First-principles data

With r2SCAN, we obtain for a (010)-oriented Sr2CaP4 surface (space group Fdd2) (12.8 Å slab) a CBM depth below vacuum of 2.19 eV.
Calculations on a (11-20)-oriented HgZn3S4 surface (space group P3m1) (5.8 Å slab) with r2SCAN+rVV10 yield a CBM depth below vacuum of 3.89 eV.
With PBEsol, we obtain for a (010)-oriented Ga3P2As surface (space group Cc) (5.8 Å slab) a CBM depth below vacuum of 4.99 eV.
With LDA, we obtain for a (001)-oriented film of sodium monophosphide (ca. 10 Å thick, outermost sodium exchanged for lithium) a CBM depth below vacuum of 2.52 eV.
With HISS+SOC, we obtain for the (10-10) surface of Cs2ThI6 (space group P-3m1) (14.5 Å film) a CBM depth below vacuum of 2.14 eV.
Calculations on the (11-20) surface of SrMg2P2 (space group P-3m1) (8.6 Å film) with r2SCAN yield a CBM depth below vacuum of 2.42 eV.
With r2SCAN, we obtain for the (11-20) surface of Ga5N2PAs2 (space group R3m) (5.5 Å film) (remark: doubtful: the cell's symmetry or starting geometry may have kept it from a lower structure) a CBM depth below vacuum of 4.40 eV.
Calculations on a (010)-oriented Mg3HfTi2N6 surface (space group C2/m) (13.8 Å slab) with HSEsol yield a CBM depth below vacuum of 3.36 eV.